First-principles data

an O vacancy with added 2 H near the interface of SiO2 on Si(001) (model 3), 0.3 Å into the Si from interface 1 by DFT (r2SCAN) (remark: one site in one model; not checked against measurements) => binding energy (positive if bound) relative to 2 separate atoms of interstitial H 8.3 Å into the Si (Fermi level at the VBM of Si) 2.57 eV, binding energy (positive if bound) relative to 2 separate atoms of interstitial H 8.3 Å into the Si (Fermi level at mid-gap of Si) 3.33 eV, binding energy (positive if bound) relative to 2 separate atoms of interstitial H 8.3 Å into the Si (Fermi level at the CBM of Si) 3.22 eV
Si0.5Ge0.5(100)-(2×1), with one Cl on each dimer atom, etch step (*Ge)2SiCl2 → the surface without it + SiCl2(g) (SiCl2 leaving; once the site has reacted with 1 HCl), at the Si that starts bonded to Cl at 2.05, Cl at 2.07, Ge at 2.40 and Ge at 2.41 Å, whose 2.41 Å bond breaks, whose 2.40 Å bond breaks, 1.22 nm² cell by rev-vdW-DF2//r2SCAN+rVV10 (remark: not checked against measurements; includes the strain of a crowded layer; one random arrangement of the alloy) => E(adsorbed products) − E(reactants), before desorption 1.16 eV
Rh(CH2CHCHCH2)Cp adsorbed on Rh(111) precovered with 12.7 H per nm², lateral cell area: 1.57 nm² by r2SCAN+rVV10//rev-vdW-DF2 (remark: the same calculation in rev-vdW-DF2 missed its lab check on clean surfaces; the slab's lower magnetic state isn't used) => formation energy (against Rh(CH2CHCHCH2)Cp(g)) -2.32 eV, shift in adsorption energy vs. the clean surface (positive if weaker) 0.97 eV
(CH₃)₂NNH₂* → CH₃N(CH₂)NH₂* + H* on ethylbenzene-precovered Mo(110) (1.7 molecules/nm²), 1.75 nm² cell, PhEt: ethylbenzene by optB88-vdW//rev-vdW-DF2 (remark: the same calculation in rev-vdW-DF2 missed its lab check on clean surfaces' barriers; the search may have missed a lower arrangement of the layer; any barrier to entering the layer is left out) => apparent activation barrier, referenced to the gas-phase reactant -0.94 eV
Si(100)-(2×1), with one H on each dimer atom, band of the antisymmetric Hf-N stretch of N bonded to two C and Hf (mixed with the rock of CH3 bonded to C; skeletal bend at N bonded to two C and Hf; one mode per cell) at the reacting site after the step Si-H* + Hf(NEt2)4 → Si-Hf(NEt2)3* + HNEt2, 1.2 nm² cell by DFT (PBEsol) (remark: not checked against measurements; the product may have lower forms) => infrared intensity I⊥ (per cell, field perpendicular to the surface plane) 0.8 km/mol
amorphous Ga-Zn oxide (Ga:Zn = 5:1), Ga atom (neighbours O at 1.84, 1.86, 1.87 and 1.94 Å; nearest metal Ga at 2.97 Å; 2.35 Å from the defect) at interstitial H (charge +1; as a hydroxyl; nearest metals Ga at 2.3 Å, Ga at 2.8 Å, Ga at 2.9 Å, Zn at 2.9 Å and Ga at 3.1 Å) by LAK ΔSCF on r2SCAN geometries (remark: not checked against measurements; a learned potential made the glass; without the cell's charged background, about 0.2 eV higher per unit of positive charge) => ΔBE(Ga 2p) relative to the Ga mean in the defect-free film 0.50 eV
GaN (gallium nitride), indium dopant on a gallium site next to a zinc dopant on a gallium site (In_Ga–Zn_Ga), charge 0, spin 1/2, about Cs symmetry, nucleus: Zn with 4 N at 1.98 to 2.13 Å, part of the defect, 2.13 Å from the atom with the most spin by PBEsol on HSE06 geometries => CQ(⁶⁷Zn) 27.2 MHz, Voronoi spin population of the atom 0.039 electrons
Hf₀.₅Zr₀.₅O₂/SiO₂/Si(001), O atom (bonded to 3 Zr at 2.07 to 2.38 Å and 1 Hf at 2.15 Å; 2.4 Å from the defect's centre; 2.7 Å into the amorphous Hf0.5Zr0.5O2 from the SiO2/Hf0.5Zr0.5O2 interface nearest the channel's lower face) at an O vacancy (charge 0; 0.9 Å into the amorphous Hf0.5Zr0.5O2 from the SiO2/Hf0.5Zr0.5O2 interface nearest the channel's lower face) in a stack by HSE06 ΔSCF (remark: atoms' shifts narrowly missed their lab check; one small model of the interface; includes this model's interface dipole) => ΔEB(O 1s) relative to the average inside the defect-free amorphous SiO₂ on the upper channel surface -0.98 eV
tetragonal (P42/nmc) HfO₂ co-doped with 6.25 at.% Sc and 6.25 at.% V (cation basis), fully relaxed Hf₂₈Sc₂V₂O₆₄ supercell, one special quasi-random structure by r2SCAN+rVV10 (remark: not checked against measurements; the tetragonal cell is distorted, and is tetragonal only on average) => shortest lattice parameter of the pseudocubic cell 5.041 Å, middle pseudocubic lattice parameter 5.054 Å, length of the longest pseudocubic cell edge 5.180 Å
reaction of Al(CH₃CH(CH₂)CH₃)3F* with IrF₅* to give Al(CH₃CH(CH₂)CH₃)2F* and Ir(CH₃CH(CH₂)CH₃)F₅* on the Al/Ir-terminated (110) surface of IrAl by RPBE//rev-vdW-DF2 (remark: a bond is so stretched that an adsorbate may be little more than its pieces; the barrier may be far too high, as the path may not begin at the reactant's lowest pose; the path may not begin at the reactant's pose; only an estimate, as no saddle converged) => activation barrier with respect to the separately adsorbed reactants 1.29 eV
hydroxylated α-Al₂O₃(0001) with a bridging OH density of 15.3 nm⁻², band of the bend of OH bonded to three Al (the lower in wavenumber of 2 such; one mode per cell) at the reacting site after the step O-SiMe3* + Al2Me6 → O-Al2Me5* + SiMe4 (earlier: SiMe3(NMe2) binds at O-H and loses NMe2 as HNMe2), A_cell = 1.4 nm² by rev-vdW-DF2 (remark: such values missed their lab check in r2SCAN+rVV10; the product may have lower forms; less sure, as it couples to atoms that were held) => harmonic frequency 841 1/cm
tetragonal (P42/nmc) ZrO₂ co-doped with 6.25 at.% Zn and 6.25 at.% W (cation basis), fully relaxed Zr₂₈Zn₂W₂O₆₄ supercell, one special quasi-random structure by r2SCAN+rVV10 (remark: not checked against measurements; the tetragonal cell is distorted, and is tetragonal only on average) => arithmetic mean of the Voigt and Reuss bulk moduli 175 GPa, VRH shear modulus 54 GPa